First-principles data

Q: What does r2SCAN give for the (001) surface plane of tetragonal GaSb (gallium antimonide) (P4_2/mnm) (8.7 Å film)?
A: The mean distance to the closest neighbouring atom is 2.628 Å, the slab thickness d between the centres of the outermost atoms is 6.994 Å and the shortest interatomic distance is 2.615 Å.

Q: What does rev-vdW-DF2 give for a two-dimensional structure of triclinic F6 Hg1 Tl1 (P-1) (1 layer)?
A: The mean distance to the closest neighbouring atom is 2.078 Å, the thickness excluding van der Waals radii is 2.886 Å, the a-axis lattice constant is 5.589 Å and the b is 5.601 Å.

Q: What does r2SCAN give for a (010)-oriented orthorhombic C2 V3 surface (Cmcm) (9.3 Å film)?
A: The mean distance to the closest neighbouring atom is 1.973 Å, the slab thickness d between the centres of the outermost atoms is 8.335 Å and the shortest interatomic distance is 1.917 Å.

Q: What does r2SCAN give for a (110)-oriented tetragonal Nb4 Rh1 Ta3 surface (P4/mmm) (11.5 Å film)?
A: The mean distance to the closest neighbouring atom is 2.745 Å, the slab thickness d between the centres of the outermost atoms is 9.277 Å and the shortest interatomic distance is 2.595 Å.

Task: estimate the r2SCAN result for a (100)-oriented orthorhombic Cd2 O1 Se1 surface (Cmc2_1) (5.6 Å film).
Answer: mean distance to the closest neighbouring atom 2.237 Å, slab thickness d between the centres of the outermost atoms 4.292 Å and shortest interatomic distance 2.003 Å

Task: estimate the r2SCAN result for the (010) surface of TiBi2 (Fddd) (10.1 Å film).
Answer: mean distance to the closest neighbouring atom 2.896 Å, slab thickness d between the centres of the outermost atoms 9.377 Å and shortest interatomic distance 2.817 Å

Task: estimate the PBEsol result for a (10-10) surface slab of Pb1 S2 Sn1 (about 8 Å thick ({211} on the underlying cubic axes), with Sr for the outermost Pb).
Answer: mean distance to the closest neighbouring atom 2.667 Å, thickness excluding van der Waals radii 6.747 Å and first-neighbor distance from a substitutional site to the film's host atoms 2.691 Å

Task: estimate the r2SCAN+D3(BJ) result for a two-dimensional structure of rhombohedral Ga1 Sn1 Te1 (R-3m) (1 layer).
Answer: mean distance to the closest neighbouring atom 2.651 Å, thickness excluding van der Waals radii 8.648 Å and a-axis lattice constant 4.296 Å

Q: What does r2SCAN give for a (0001)-oriented hexagonal Au2 Sb1 surface (P6_3/mmc) (4.3 Å film)?
A: The mean distance to the closest neighbouring atom is 2.804 Å, the slab thickness d between the centres of the outermost atoms is 2.958 Å and the shortest interatomic distance is 2.804 Å.

Task: estimate the HSE06 result for a (100)-oriented tetragonal Sr1 Te2 surface (I4/mcm) (6.9 Å film).
Answer: mean distance to the closest neighbouring atom 2.971 Å, slab thickness d between the centres of the outermost atoms 5.773 Å and shortest interatomic distance 2.776 Å

Task: estimate the PBEsol result for a (110)-oriented tetragonal Co1 Ti4 Zn3 surface (P4/mmm) (8.5 Å film).
Answer: mean distance to the closest neighbouring atom 2.576 Å, slab thickness d between the centres of the outermost atoms 6.545 Å and shortest interatomic distance 2.345 Å

Task: estimate the r2SCAN result for a (010)-oriented orthorhombic C3 Ge1 Si3 Sn1 surface (Amm2) (10.3 Å film).
Answer: mean distance to the closest neighbouring atom 1.976 Å, slab thickness d between the centres of the outermost atoms 9.820 Å and shortest interatomic distance 1.837 Å